Simulation summary

At the r2SCAN+SOC level, hexagonal ordered Sc2In0.5Al0.5 (space group P-6m2) shows a heat of formation of -0.44 eV/atom. According to LAK, tetragonal La2CuGaAl6 (space group P4mm) has a heat of formation of -0.50 eV/atom. At the PBEsol level, Ti4MoRu3 (space group P4/mmm) shows a heat of formation of -0.59 eV/atom. At the r2SCAN level, orthorhombic Sc2InF7 (space group Cmmm) shows a heat of formation of -3.77 eV/atom. At the mBEEF level, GeBi2STe3 (space group R3m) (remark: doubtful: it includes the strain energy of another functional's geometry) shows a heat of formation of -0.16 eV/atom. At the HSE06 level, tetragonal Ti2Te (space group I4/mmm) shows a heat of formation of -0.47 eV/atom. According to HSE06, orthorhombic V6Pd2CuAu (space group Amm2) has a heat of formation of -0.16 eV/atom. According to MACE-MPA-0 (machine-learned potential), tetragonal TaRhNiMn (space group I-4m2) (remark: not the ground state) has a heat of formation of -0.30 eV/atom. According to SevenNet-0 (machine-learned potential), tetragonal MgFeGa (space group I4mm) (remark: not the ground state) has a heat of formation of -0.01 eV/atom. According to LDA, Ag2HgSnSe2Te2 (space group Fmm2) (remark: doubtful: it includes the strain energy of another functional's geometry) has a heat of formation of -0.10 eV/atom. At the PET-MAD-S 1.6+D3(BJ) (machine-learned potential) level, NaAg4Cl5 (space group I4/mmm) shows a heat of formation of -0.96 eV/atom. According to PET-MAD-S 1.6 (machine-learned potential), cubic Rh2CuV (space group Fm-3m) has a heat of formation of -0.31 eV/atom. At the PET-OMAD-S (machine-learned potential) level, WNbSiGe (space group Pmm2) shows a heat of formation of -0.19 eV/atom. According to PET-OMat-S (machine-learned potential), MgHgZnS3 (space group Pmm2) has a heat of formation of -0.77 eV/atom. At the PET-OMat-S (machine-learned potential) level, HfTiMoPd (space group P4mm) shows a heat of formation of -0.43 eV/atom. At the HSE06 level, trigonal KIrS2 (space group P-3m1) (remark: doubtful: it includes the strain energy of another functional's geometry) shows a heat of formation of -0.88 eV/atom. According to HSE06, trigonal BaHfV2O8 (space group P-3m1) has a heat of formation of -3.04 eV/atom. According to PBEsol, monoclinic ordered Mg0.8Zn0.2S0.6Se0.4 (space group Cm) has a heat of formation of -1.21 eV/atom. At the SevenNet-0 (machine-learned potential) level, trigonal CoNiW2P4 (space group P-3m1) shows a heat of formation of -0.51 eV/atom. According to LDA, Cs2KGaF6 (space group Fm-3m) (remark: doubtful: it includes the strain energy of another functional's geometry) has a heat of formation of -3.03 eV/atom. At the r2SCAN level, Heusler Co2FeIn shows a heat of formation of 0.02 eV/atom. At the LDA level, trigonal RbLi2ScAs2 (space group P-3m1) shows a heat of formation of -0.91 eV/atom. According to r2SCAN+rVV10, rhombohedral Sc3O (space group R-3c) (remark: doubtful: it includes the strain energy of another functional's geometry) has a heat of formation of -1.63 eV/atom. At the r2SCAN level, tetragonal MgAlNS (space group P4/mmm) shows a heat of formation of -0.77 eV/atom. In experiments on CuInSe2 (I-42d), the formation enthalpy is -200 kJ/mol. At the r2SCAN level, tetragonal CuInSe2 (space group I-42m) shows a heat of formation of -0.48 eV/atom. According to HSE06, orthorhombic Sc2ZrAuCu2Al3 (space group Amm2) has a heat of formation of -0.55 eV/atom. Measurements on Sb2Se3 (Pnma) find a formation enthalpy of -128.7 kJ/mol (298.15 K). According to HSE06+D3(BJ), trigonal Sb2Se3 (space group P-3m1) has a heat of formation of -0.26 eV/atom. According to SOGGA, monoclinic Ca2Sb2O7 (space group C2/m) has a heat of formation of -2.04 eV/atom. According to BLYP, orthorhombic Ir2CuZn4 (space group Cmmm) (remark: doubtful: it includes the strain energy of another functional's geometry) has a heat of formation of -0.22 eV/atom. At the r2SCAN level, Nb2ZnGa5 (space group Cmmm) shows a heat of formation of -0.32 eV/atom. According to optB88-vdW, rhombohedral RbK2LuBr6 (space group R3) has a heat of formation of -2.11 eV/atom. According to LDA, tetragonal ordered Ba0.5Sr0.5GaSi (space group P4mm) has a heat of formation of -0.32 eV/atom.